First-principles data

| formula | symmetry | system | theory | remark | result |
|---|---|---|---|---|---|
| B33 HfNi | Cmcm | r2SCAN structure, axes a < c < b | LAK + Boltzmann transport with a constant relaxation time | the same calculation in r2SCAN missed its lab check on Hall coefficients for a constant mean free path; a component's sign depends on the scattering that is assumed | ordinary weak-field Hall coefficient at 295 K (negative if electron-like) (field along a) -5.20 ×10⁻¹⁰ m³/C; ordinary weak-field Hall coefficient at 295 K (negative if electron-like) (field along b) -0.572 ×10⁻¹⁰ m³/C; ordinary weak-field Hall coefficient at 295 K (negative if electron-like) (field along c) -2.16 ×10⁻¹⁰ m³/C; ordinary weak-field Hall coefficient at 295 K (negative if electron-like) (averaged over directions) -2.64 ×10⁻¹⁰ m³/C |
| tetragonal copper dialuminide | I4/mcm, #140 | free-standing 0.57 nm thick (110) film, 5-atomic-layer slab with two Al-terminated surfaces, each cleaved 1.35 Å above the underlying Al layer, top side carrying an ordered O adlayer of 4.9 × 10¹⁴ atoms/cm² | PBEsol on rescaled r2SCAN geometries | not checked against measurements | adsorption energy per O atom (against ½ O2, negative if bound, without zero-point energy) -4.04 eV |
| TiO₂:Hf (rutile, 6 Hf_Ti in 8 f.u.) | - | Cm (No. 8), one SQS, σ_ij = 0 | r2SCAN+rVV10 | not checked against measurements | effective coordination number of Hf 6; largest displacement of Hf from its ideal site 0.08 Å; largest displacement of O from its ideal site 0.12 Å |
| Ge(001)-(2×1):H surface, apart from the reacting sites | - | reaction SiH2Cl2(g) → SiH2Cl* + Cl* (dissociative adsorption) at the two atoms of one dimer (bare Ge and bare Ge), A = 2.56 nm² per surface cell | transition-state theory on RPBE//r2SCAN+rVV10 | r2SCAN+rVV10 missed its lab check on barriers | log10 of the rate of crossing the barrier in s⁻¹ (from the gas at 1 Torr, per free site, 300 °C) -4.3; log10 of the rate of crossing the barrier in s⁻¹ (from the gas at 1 Torr, per free site, 400 °C) -3.4; log10 of the rate of crossing the barrier in s⁻¹ (from the gas at 1 Torr, per free site, 500 °C) -2.8 |
| amorphous indium zinc oxide (5:1 In:Zn) with one O replaced by Cl | - | - | HSE06 (relaxed in HSE06) | a learned potential made the glass; not checked against measurements; the sites that gave a value needn't be typical | standard deviation over sites of the reaction energy of filling the O vacancy (from ½Cl2, charge +2 when empty and +1 when filled, Fermi level at the conduction band minimum) 0.40 eV; standard deviation over sites of the reaction energy of filling the O vacancy (from ½Cl2, charge 0 when empty and +1 when filled, Fermi level at the conduction band minimum) 0.79 eV |
| aqueous [Cr(C₆H₅N₃)(OH)(H₂O)₄]²⁺ ion | - | octahedral, quartet, ligand bound by 1 ring N, protonated at ring N; ligand, in any protonation state: benzotriazole | B3LYP-D4/C-PCM with no outer waters | - | highest harmonic wavenumber 3802 cm-1 |
| the reaction CH3N* → CH3* + N* on W(110) | - | - | RPBE//rev-vdW-DF2 | - | activation barrier from the adsorbed reactant 1.63 eV |
| tetragonal moly disilicide | I4/mmm, #139 | C11b-type, under negative hydrostatic pressure | r²SCAN | - | hydrostatic tensile stress (at 0.8% mean linear strain) 4.91 GPa; hydrostatic tensile stress (at 2% mean linear strain) 11.3 GPa; hydrostatic tensile stress (at 4% mean linear strain) 19.6 GPa; hydrostatic tensile stress (at 6% mean linear strain) 25.4 GPa; hydrostatic tensile stress (at 8% mean linear strain) 29.4 GPa; hydrostatic tensile stress (at 10% mean linear strain) 31.8 GPa |
| lead-doped HfO₂ in the polar Pca2_1 phase, Pb on 9.38% of cation sites with compensating V_O on 4.69% of O sites | - | stress-free, single Hf₂₉Pb₃O₆₁ special quasirandom structure, collective polarization reversal through the Pbcm intermediate with oxygen crossing the cation planes | GGA-PBEsol | the same calculation in r2SCAN+rVV10 missed its lab check; real films switch at far lower fields | intrinsic coercive field from the path's steepest slope (forward) 16.5 MV/cm; intrinsic coercive field from the path's steepest slope (backward) 18.3 MV/cm |
| non-crystalline InGaZnO₄ formed by cooling at 270 kelvin per picosecond | - | O atom (bonded to 1 In, 1 Ga and 1 Zn; 2.58 Å from the defect) at interstitial H (charge -1; as a hydroxyl; nearest metals Ga at 2.2 Å, Ga at 2.3 Å, Ga at 2.6 Å, Zn at 2.7 Å and Ga at 2.8 Å) | r²SCAN | such values missed their lab check; a learned potential made the glass; metals trap two of the electrons, and in HSE06 such forms are almost never as stable as charge +1; includes a lasting rearrangement of the glass | quadrupole coupling C_Q of ¹⁷O 4.25 MHz; field-gradient asymmetry η 0.43 |
| tetragonal MgRuSn₄ | I4/mcm, #140 | crystal structure from r2SCAN | LAK | - | product ρλ of resistivity and mean free path (constant mean free path, along a) 84.3 ×10⁻¹⁶ Ω m²; product ρλ of resistivity and mean free path (constant mean free path, along c) 25.2 ×10⁻¹⁶ Ω m²; product ρλ of resistivity and mean free path (constant mean free path, from the conductivity's mean over directions) 47.3 ×10⁻¹⁶ Ω m² |
| substitutional Ti at a site 3.9 Å below the Pd(100) surface | - | - | rev-vdW-DF2 | - | height of Ti above the clean surface's top atoms -3.87 Å; displacement of Ti from the lattice site 0.01 Å; distance from Ti to the nearest Pd 2.71 Å; Bader charge of Ti 1.47 e; largest displacement of a host atom 0.05 Å |
| gas-phase dissociative ionization e⁻ + CrO2Me2 → Cr(O)Me2⁺ + O + 2 e⁻ | - | - | B2GP-PLYP-D3(BJ)//ωB97X-D3(BJ) | not checked against measurements; the double hybrid and the other functionals disagree; spin-contaminated | thermochemical threshold energy at 0 K 14.92 eV |
| WSe₂-on-MoSe₂-on-WSe₂ trilayer whose bottom, middle and top layers occupy AbA, BcB and CaC sites | - | stacking notation starts at the bottom, capitals mark anions, common in-plane lattice imposed on the layers | HSE06 on r2SCAN+rVV10 geometries | not checked against measurements | share of the conduction band minimum on layer 2 from the bottom 100 %; share of the conduction band minimum on layer 3 from the bottom 0.00 % |
| elemental silicon | - | Ta_Si defect, neutral charge state with 1 unpaired electron | r2SCAN + T-matrix and Boltzmann transport | this method missed its lab check; leaves out scattering by the defect's spin or reorientation; rough, as its electronic state depends on the k-points; sensitive to a small gap between the defect's levels | lattice thermal conductivity at 300 K (1e17 defects/cm³) 162 W/(m K); lattice thermal conductivity at 300 K (1e18 defects/cm³) 149 W/(m K); lattice thermal conductivity at 300 K (1e19 defects/cm³) 110 W/(m K); lattice thermal conductivity at 300 K (1e20 defects/cm³) 48.9 W/(m K) |
| β-ZrF₄(100) bearing one additional ZrF₄ unit | - | reaction Zr(NH3)* + NH3(g) → Zr(NH3)2* at the added Zr atom (originally bonded to 6 F), surface area of 1.54 nm² per cell | r2SCAN+rVV10 | not checked against measurements | reaction energy of the ligand's uptake -1.53 eV |
| an isolated pair of neutral Y and Zr atoms | - | lowest electronic state found | scalar-relativistic r2SCAN | - | energy of the next electron configuration found above the lowest (1.8 Å apart) 0.39 eV; energy of the next electron configuration found above the lowest (2 Å apart) 0.10 eV; energy of the next electron configuration found above the lowest (2.2 Å apart) 0.10 eV; energy of the next electron configuration found above the lowest (2.4 Å apart) 0.01 eV |
| gas-phase reaction SnF4 + NH3 → SnF3(NH2) + HF | - | - | PBE0-D3(BJ) | not checked against measurements | reaction enthalpy at 298 K 18.7 kJ/mol; reaction entropy at 298 K and 1 bar 21 J/(mol K) |
| bare NiAl (110) substrate | - | O atom (bonded to S, and to Al and Ni of the surface) of intact adsorbed SO2, areal coverage of 1.08 per square nanometer | r2SCAN on r2SCAN+rVV10 geometries | - | Bader charge of O (ground state) -1.33 e; Bader charge of O (with the core hole, counting its charge) -0.84 e; adsorbate's gain of Bader electrons with the core hole (which overstates the charge transfer) 0.61 |
| near-interfacial oxygen vacancy in the SiO₂/Si(001) system | - | 1.3 Å into the amorphous SiO2 from interface 1, total charge +1, reaction: Si-H-Si → Si-Si + H on a nearby anion | HSE06 + transition-state theory with a kT/h prefactor | one path at one site in one model; the products have a lower arrangement; not checked against measurements | log10 of the zero-point-corrected reverse rate per second (at 125 °C) -4.6; log10 of the zero-point-corrected reverse rate per second (at 400 °C) 2.8 |
| F₂ adsorption complex on clean Co(0001) | - | coverage 1.19 per nm², reacted: split into 2 × F (on Co), 1 F-F bond opened | r2SCAN+rVV10 | - | shortest bond from adsorbate F to surface Co 2.00 Å |
| B2* dissociation into 2 B* on the Ni/Si-terminated NiSi(111) surface | - | - | harmonic transition-state theory on rev-vdW-DF2 | this method missed its lab check on barriers; the saddle has no imaginary mode on a rigid slab; the barrier may be too low, as DFT didn't follow the whole path | log10 of the forward rate constant in s⁻¹ (200 °C) 7.6; log10 of the forward rate constant in s⁻¹ (300 °C) 8.5; log10 of the forward rate constant in s⁻¹ (400 °C) 9.1; log10 of the backward rate constant in s⁻¹ (300 °C, per site at unit coverages) 3.0 |
| one Cl atom filling a single Si vacancy 0.6 Å beneath the Co/Si-terminated (100) facet of CoSi | - | Cl moves off-site on relaxation | rev-vdW-DF2 | this method missed its lab check on pure metals; reference state: run without spin, though it may be magnetic | segregation energy (from the like site 4.4 Å deep, negative if this site is favored) -3.57 eV |
| PtPb2 | I4/mcm | r2SCAN structure | r2SCAN + Boltzmann transport with a constant relaxation time | this method missed its lab check on Hall coefficients for a constant mean free path; the mean Hall coefficient's sign depends on the scattering that is assumed | ordinary weak-field Hall coefficient at 295 K (negative if electron-like) (field along a) -0.111 ×10⁻¹⁰ m³/C; ordinary weak-field Hall coefficient at 295 K (negative if electron-like) (field along c) -1.07 ×10⁻¹⁰ m³/C; ordinary weak-field Hall coefficient at 295 K (negative if electron-like) (averaged over directions) -0.430 ×10⁻¹⁰ m³/C |
| amorphous In-Ga-Zn oxide (In:Ga:Zn = 2:1:2) | - | O atom (bonded to 2 In, 1 Ga and 1 Zn; 2.11 Å from the defect) at interstitial H (charge -1; as a hydroxyl; nearest metals Ga at 2.3 Å, In at 2.4 Å, Zn at 2.7 Å, In at 2.7 Å and Zn at 2.8 Å) | HSE06 on r2SCAN geometries | such values missed their lab check; a learned potential made the glass; it may ionize in a larger cell; metals trap two of the electrons, and in HSE06 such forms are almost never as stable as charge +1 | quadrupole coupling C_Q of ¹⁷O -3.21 MHz |
| the first intermediate in the aqueous oxidation of the Si-H bond of SiHF2-H by HO2⁻ | - | 3 further explicit waters, etchant at 1 mol/L, multistep oxidation; at this point: adduct | ωB97M-V/SMD//B3LYP-D4 | - | Si-H Wiberg bond order (bond to the leaving group) 0.85; intrinsic atomic orbital charge on the central Si 1.45 e; intrinsic atomic orbital charge on the leaving H -0.25 e; Si-O Wiberg bond order (new bond) 0.69 |
| bare molybdenum(110) | - | reaction Mo(NtBu)2(NMe2)2 → Mo(NtBu)2(NMe2)* + NMe2* (Mo(NtBu)2(NMe2)2 = bis(tert-butylimido)bis(dimethylamido)molybdenum) at a full inhibitor layer of 3-hexyne (bound by hexyne → C6H9* + ½ H2; 3.3 per nm²), less one molecule per cell,, A = 1.54 nm² per cell | optB88-vdW//r2SCAN+rVV10 | not checked against measurements; a product has no bond to the surface, and might desorb | reaction energy (from the separated reactants to the adsorbed products) -0.29 eV |
| freestanding ZrO₂ membrane with (101) faces and 8 cation layers, derived from the centrosymmetric Pbcn polymorph | - | H₂O adsorbed on both surfaces at 2 per 41 Å² each, indexed to lattice parameters 5.0, 5.6 and 5.2 Å | r2SCAN on r2SCAN+rVV10 geometries | not checked against measurements; the Pbcn crystal isn't quite a minimum; it may have no barrier to the lower form; only metastable | energy relative to the bulk monoclinic (P21/c) phase and free H2O at 0 K 184.7 meV per cation |
| amorphous SiO₂ with 4.1 OH per 100 Å² of surface | - | reaction [C5H9O2]* + Hf(NMe2)4 → NMe2* + [C5H9O2]Hf(NMe2)3 (Hf(NMe2)4 = tetrakis(dimethylamido)hafnium) at a full inhibitor layer of pivalic acid (bound by tBuCOOH + OH* → C5H9O2* + H2O; 2.8 per nm²), less one molecule per cell,, A = 1.45 nm² per cell | ωB97M-V//r2SCAN+rVV10 | not checked against measurements; one patch of a glass that a learned potential made; the separated products may be too high; the slab has a lower form | reaction energy (from the separated reactants to the separated products) -0.69 eV |
| amorphous Al2O3 with 7.2 OH per nm² | - | surface O atom (bonded to H and 2 Al; donating an H bond to O; 2.5 Å below the adsorbate-free surface's top heavy atom) beside intact adsorbed thiophene, coverage 0.90 per nm² | PBEsol ΔSCF on r2SCAN+rVV10 geometries | its lab check passed, but had no case like this; one small patch, and a learned potential made the glass; the surface is metastable, as it has a lower form; a bond of the surface opens | core-level O 1s binding energy (from the vacuum level of the adsorbate-free surface, calibrated to one measured line) 537.60 eV; core-level O 1s binding-energy shift (relative to the substrate's own line) 1.56 eV |
| orthorhombic scandium monosilicide(130) slab | Cmcm, #63 | outer planes as cut: Sc/Sc/Si/Si at depths of 0.0/0.4/0.8/2.1 Å, axes: 4.0 × 9.9 × 3.7 Å | optB88-vdW//rev-vdW-DF2 | not checked against measurements | surface energy (at mid-range chemical potentials) 2.03 J/m2 |
| HfO₂ in the monoclinic P21/c structure, Y content 6.25% of cation sites, oxygen-vacancy content 1.56% compensating and 1.56% uncompensated, per oxygen site | - | stress-free, Hf₃₀Y₂O₆₂ SQS supercell, one configuration | GGA-PBEsol | not checked against measurements | shortest edge of the pseudocubic cell 5.113 Å; middle edge of the pseudocubic cell 5.189 Å; longest edge of the pseudocubic cell 5.280 Å |